Computed values

With ωB97M-V//ωB97X-D3(BJ), we obtain for the SOF3 + F channel of gas-phase SOF4 dissociation (remark: not checked against measurements) a ΔE_diss(0 K) of 3.68 eV.
With ωB97M-V//ωB97X-D3(BJ), we obtain for the gas-phase dissociation Hthd → (CH3)3CCCHC(O)C(CH3)3 + OH (parent molecule: 2,2,6,6-tetramethyl-3,5-heptanedione (enol)) (remark: not checked against measurements) a ΔE_diss(0 K) of 5.18 eV.
With PBE0-D3(BJ)//ωB97X-D3(BJ), we obtain for the gas-phase dissociation Si(nPr)(OMe) → Si(nPr) + OCH3 (remark: not checked against measurements) a ΔE_diss(0 K) of 4.43 eV.
With PBE0-D3(BJ)//ωB97X-D3(BJ), we obtain for the gas-phase dissociation SiH2(OH) → SiH2 + OH (remark: not checked against measurements) a ΔE_diss(0 K) of 4.31 eV.
With CCSD(T)//ωB97X-D3(BJ), we obtain for the gas-phase dissociation TeH(OSiMe3) → TeH + OSiMe3 (remark: not checked against measurements) a ΔE_diss(0 K) of 2.73 eV.
With r2SCAN-D4//ωB97X-D3(BJ), we obtain for the gas-phase dissociation InMe2(dmae) → InMe(dmae) + CH3 (dmae: 2-dimethylaminoethoxo) (remark: not checked against measurements) a ΔE_diss(0 K) of 2.46 eV.
With B2GP-PLYP-D3(BJ)//ωB97X-D3(BJ), we obtain for the gas-phase dissociation RuCpEt(CO) → RuCp(CO) + C2H5 (remark: not checked against measurements) a ΔE_diss(0 K) of 3.19 eV.
With B2GP-PLYP-D3(BJ)//ωB97X-D3(BJ), we obtain for the RuO + Br channel of gas-phase RuOBr dissociation (remark: not checked against measurements; a ground state's spin is unsure) a ΔE_diss(0 K) of 3.10 eV.
Calculations on bond scission in a free ZrF(OH)2 molecule to form ZrF(OH) and OH with ωB97M-V//ωB97X-D3(BJ) (remark: not checked against measurements; a ground state's spin is unsure) yield a ΔE_diss(0 K) of 5.75 eV.
With PBE0-D3(BJ)//ωB97X-D3(BJ), we obtain for bond scission in a free Ru(NH2)3 molecule to form Ru(NH2)2 and NH2 (remark: not checked against measurements; a ground state's spin is unsure) a ΔE_diss(0 K) of 3.29 eV.
With r2SCAN-D4//ωB97X-D3(BJ), we obtain for the gas-phase dissociation Sn(iPr)(NMe2)2 → Sn(iPr)(NMe2) + NMe2 (remark: not checked against measurements) a ΔE_diss(0 K) of 1.11 eV.
With ωB97M-V//ωB97X-D3(BJ), we obtain for the gas-phase dissociation ReO(NH2) → ReO + NH2 (remark: not checked against measurements; a ground state's spin is unsure; lacks the spin-orbit correction) a ΔE_diss(0 K) of 4.21 eV.